compound, symmetry, system, theory, remark, isotropic ³⁹K hyperfine coupling a [MHz], axial ³⁹K hyperfine coupling b (A∥ = a + 2b) [MHz]
wurtzite GaN, P6₃mc, "K_Ga, charge 0, spin 1, about Cs symmetry, nucleus: K with 5 N at 2.35 to 3.05 Å, part of the defect, 2.35 Å from the atom with the most spin", DD-PBE0 on HSE06 geometries, the isotropic part lacks core polarization, 11.3, 2.73